Calculated properties

We ran DFT-LDA on the (010) surface of Sn3SeTe2 [C2/m] (13.1 Å film) and found that its specific surface energy is 0.4 J m⁻².